DFT results

PBE+D3(BJ) gives a sheet of InGaSe2 (P-3m1) (2 layers) a mean distance to the nearest neighbour of 2.571 Å, a height between the outermost atoms of 13.37 Å and a mean spacing of the layers of 8.131 Å.

DFT (PBEsol) gives a (1 0 1) slab of tetragonal AlCu (P4/mmm) (10.7 Å slab) a mean distance to the nearest neighbour of 2.559 Å, a distance between the film's outermost nuclei of 8.746 Å and a shortest distance between two atoms of 2.546 Å.

DFT (PBE) predicts that a (0 0 1) slab of arsenopyrite-type cobalt diantimonide (5.8 Å slab) has a mean distance to the nearest neighbour of 2.463 Å, a distance between the film's outermost nuclei of 3.502 Å and a shortest distance between two atoms of 2.436 Å.

DFT (PBE) predicts that a (11-20) slab of trigonal Sc2CS (P3m1) (5.7 Å slab) has a mean distance to the nearest neighbour of 2.161 Å, a distance between the film's outermost nuclei of 4.333 Å and a shortest distance between two atoms of 1.980 Å.

DFT (PBE) gives a (1 0 0) slab of orthorhombic Ti2CSi (Pmn21) (8.9 Å slab) a mean distance to the nearest neighbour of 2.116 Å, a distance between the film's outermost nuclei of 7.548 Å and a shortest distance between two atoms of 1.954 Å.

DFT (PBEsol) gives a (10-10) slab of rhombohedral PdNi (R-3m) (5.4 Å slab) a mean distance to the nearest neighbour of 2.478 Å, a distance between the film's outermost nuclei of 4.614 Å and a shortest distance between two atoms of 2.392 Å.

DFT (PBE) predicts that a (0 1 0) slab of monoclinic AuAl (P21/m) (5.2 Å slab) has a mean distance to the nearest neighbour of 2.552 Å, a distance between the film's outermost nuclei of 3.312 Å and a shortest distance between two atoms of 2.532 Å.

DFT (PBE) gives the (010) surface of TiWAl6 (C2/m) (7.6 Å film) a mean distance to the nearest neighbour of 2.665 Å, a distance between the film's outermost nuclei of 5.856 Å and a shortest distance between two atoms of 2.572 Å.

PBE+D3(BJ) predicts that a two-dimensional crystal of monoclinic SnSSe (C2/m) (1-layer slab) has a mean distance to the nearest neighbour of 2.627 Å, a height between the outermost atoms of 3.244 Å, a lattice constant a of 3.742 Å and a lattice constant b of 6.465 Å.

r2SCAN meta-GGA predicts that the (10-11) surface of KSbO3 (R-3) (9.1 Å film) has a mean distance to the nearest neighbour of 2.082 Å, a distance between the film's outermost nuclei of 9.904 Å and a shortest distance between two atoms of 1.860 Å.

PBE+D3(BJ) predicts that a two-dimensional crystal of trigonal Sb2Cl3I3 (P31m) (2-layer) has a mean distance to the nearest neighbour of 2.818 Å, a height between the outermost atoms of 9.766 Å and a mean spacing of the layers of 6.474 Å.

DFT (PBEsol) predicts that the (10-10) surface of MnSb (P63/mmc) (13.8 Å film) has a mean distance to the nearest neighbour of 2.674 Å, a distance between the film's outermost nuclei of 12.77 Å and a shortest distance between two atoms of 2.647 Å.

r2SCAN meta-GGA predicts that a (1 0 0) slab of orthorhombic NiIrSi2 (Pmn21) (5.2 Å slab) has a mean distance to the nearest neighbour of 2.288 Å, a distance between the film's outermost nuclei of 3.390 Å and a shortest distance between two atoms of 2.243 Å.

DFT (PBE) gives a (1 0 0) slab of orthorhombic IrNiGe2 (Pmn21) (7.3 Å slab) a mean distance to the nearest neighbour of 2.400 Å, a distance between the film's outermost nuclei of 5.608 Å and a shortest distance between two atoms of 2.359 Å.

rev-vdW-DF2 gives a sheet of GeBiSbTe4 (P2/m) (2 layers) a mean distance to the nearest neighbour of 3.006 Å, a height between the outermost atoms of 24.78 Å and a mean spacing of the layers of 13.78 Å.

DFT (PBEsol) gives a (0 1 0) slab of orthorhombic Ni2AlAs (Pmc21) (5.6 Å slab) a mean distance to the nearest neighbour of 2.315 Å, a distance between the film's outermost nuclei of 4.649 Å and a shortest distance between two atoms of 2.236 Å.

DFT (PBE) gives a (010) film of Ga (about 12 Å thick, with As for the outermost Ga) a mean distance to the nearest neighbour of 2.585 Å, a height between the outermost atoms of 9.594 Å and a distance from a replaced site to the nearest atom of the rest of the film of 2.630 Å.

PBE+D3(BJ) gives a sheet of WSeS (C2/m) (1 layer) a mean distance to the nearest neighbour of 2.449 Å, a height between the outermost atoms of 3.468 Å, a lattice constant a of 3.222 Å and a lattice constant b of 5.566 Å.

DFT-LDA gives the (11-20) surface of InAlO3 (R3c) (5.1 Å film) a mean distance to the nearest neighbour of 1.897 Å, a distance between the film's outermost nuclei of 4.298 Å and a shortest distance between two atoms of 1.820 Å.

DFT (PBE) predicts that a (11-20) slab of trigonal Sn2GeSeTe2 (P3m1) (6.5 Å slab) has a mean distance to the nearest neighbour of 2.736 Å, a distance between the film's outermost nuclei of 4.390 Å and a shortest distance between two atoms of 2.565 Å.

DFT (PBE) gives the (11-20) surface of wurtzite ZnSe (P63mc) (6.1 Å film) a mean distance to the nearest neighbour of 2.426 Å, a distance between the film's outermost nuclei of 4.329 Å and a shortest distance between two atoms of 2.401 Å.

DFT (PBEsol) predicts that the (0001) surface of β-Sn3N4 (P63/m) (5.2 Å film) has a mean distance to the nearest neighbour of 2.010 Å, a distance between the film's outermost nuclei of 4.799 Å and a shortest distance between two atoms of 1.938 Å.

DFT (PBEsol) gives a (11-20) slab of rhombohedral PbCdTe2 (R-3m) (8.8 Å slab) a mean distance to the nearest neighbour of 2.851 Å, a distance between the film's outermost nuclei of 7.417 Å and a shortest distance between two atoms of 2.777 Å.

DFT (PBE) predicts that a (1 1 0) slab of fcc nickel (6.2 Å slab) has a mean distance to the nearest neighbour of 2.402 Å, a distance between the film's outermost nuclei of 4.780 Å and a shortest distance between two atoms of 2.390 Å.

DFT (PBE) predicts that a (1 0 0) slab of tetragonal tungstic oxide (P4/ncc) (8.0 Å slab) has a mean distance to the nearest neighbour of 1.790 Å, a distance between the film's outermost nuclei of 8.044 Å and a shortest distance between two atoms of 1.721 Å.

DFT (PBEsol) predicts that a (0001) slab of hcp cobalt (9.9 Å slab) has a mean distance to the nearest neighbour of 2.401 Å, a distance between the film's outermost nuclei of 7.840 Å and a shortest distance between two atoms of 2.390 Å.

DFT (PBE) predicts that the (100) surface of CdZn2S3 (I-4m2) (7.9 Å film) has a mean distance to the nearest neighbour of 2.345 Å, a distance between the film's outermost nuclei of 6.368 Å and a shortest distance between two atoms of 2.296 Å.

rev-vdW-DF2 gives a sheet of Sn3PtSe8 (C2/m) (2 layers) a mean distance to the nearest neighbour of 2.613 Å, a height between the outermost atoms of 9.171 Å and a mean spacing of the layers of 5.885 Å.

DFT (PBE) predicts that the (10-11) surface of AgIn2 (P-3m1) (5.4 Å film) has a mean distance to the nearest neighbour of 2.865 Å, a distance between the film's outermost nuclei of 4.888 Å and a shortest distance between two atoms of 2.821 Å.

DFT (PBE) gives a (10-11) slab of ilmenite-type zinc metastannate (8.9 Å slab) a mean distance to the nearest neighbour of 2.004 Å, a distance between the film's outermost nuclei of 8.746 Å and a shortest distance between two atoms of 1.922 Å.

DFT (PBEsol) predicts that a (1 1 0) slab of cubic MoRu2Al (Fm-3m) (8.6 Å slab) has a mean distance to the nearest neighbour of 2.533 Å, a distance between the film's outermost nuclei of 6.814 Å and a shortest distance between two atoms of 2.472 Å.

PBE+D3(BJ) predicts that a two-dimensional crystal of trigonal Pt3SSe2Te3 (P3m1) (1-layer slab) has a mean distance to the nearest neighbour of 2.586 Å, a height between the outermost atoms of 12.68 Å and a lattice constant a of 3.884 Å.